Calculated properties

According to r2SCAN, an O atom (bonded to 1 In, 1 Ga and 2 Zn; 3.40 Å from the defect) at an O vacancy (charge +2; the missing O was bonded to 1 Ga and 2 Zn; nearest metals Ga at 2.0 Å, Ga at 3.0 Å, Zn at 3.0 Å, Zn at 3.0 Å and Ga at 3.1 Å) in amorphous InGaZnO4 (cooled at 270 K/ps) (remark: not checked against measurements; a learned potential made the glass; includes a lasting rearrangement of the glass; without the cell's charged background, about 0.2 eV higher per unit of positive charge; with the core hole its sign may differ) has an initial-state oxygen 1s core-electron binding energy minus its mean value in the film without defects of -0.06 eV and a ΔEB(O 1s, initial state) with respect to the same site in the defect-free cell of 0.08 eV.